Calculated properties

r2SCAN predicts that EuAgTeF (P4/nmm, No. 129) (remark: without LO-TO splitting) has an ω_max(Γ) of 257 cm-1. r2SCAN gives BaMgZnGa2 (F222, No. 22) a D(E) averaged from about 0.4 eV below to about 0.4 eV above EF of 0.423 states/eV per atom. PBEsol gives Ta2Mn4FeIr (Pm, No. 6) (remark: not the ground state) an average distance from the Mn site to its 14 nearest neighbors of 2.723 angstrom. PBEsol gives MgS (P63mc, No. 186) a wavenumber of the lowest-lying optical phonon at the Brillouin zone centre (negative if imaginary) of 59.65 cm-1, an average electronic part of the relative permittivity of 4.117, a mean long-wavelength refractive index of 2.029 and a birefringence n∥ − n⊥ relative to the optic axis of 0.013. In the lab, MgS (Fm-3m) shows a refractive index of 2.271 (at 589 nm, 298 K). In the lab, MgS (rock salt, Fm-3m) shows an electronic permittivity of 5.1.